Calculated properties

Formula, Symmetry, Method, Result, experiment
zinc-blende beryllium selenide, -, r2SCAN, net magnetic moment μ 0.00 Bohr magnetons per atom, -
TiW2NiB3, No. 63, r²SCAN+rVV10, maximum plasma frequency over all directions 3.91 eV; largest plasma frequency divided by the smallest 1.08, -
Sc2RhIr, Fm-3m, PBEsol, phonon-limited electrical resistivity at 300 K in the lowest-resistivity direction 4.73 uOhm cm; maximum-to-minimum directional resistivity ratio 1.00; electron-phonon resistivity at 77 K in the Ziman approximation 0.67 uOhm cm; phonon-limited TCR at 300 K 0.37 % per K; Drude scattering time τ at 300 K 70.1 fs; DFT-PBEsol intraband plasma frequency 3.84 eV, -
NaOH·H2O, No. 9, PBEsol, heat of formation -1.27 eV per atom, NaOH(H2O) (Pbca): formation enthalpy -732.7 kJ/mol (298 K)